Simulation summary

compound	symmetry	functional	result
C13H9BrN2	P-1, #2	r2SCAN+rVV10	elastic stiffness constant C44 7.4 GPa; elastic stiffness constant C55 1.8 GPa; elastic stiffness constant C66 2.3 GPa; elastic stiffness constant C14 0.6 GPa; elastic stiffness constant C15 -1.0 GPa; elastic stiffness constant C16 1.5 GPa
NaMgBO3	C2/c, #15	hybrid DFT (HSE06)	calculated VBM–CBM gap 5.66 eV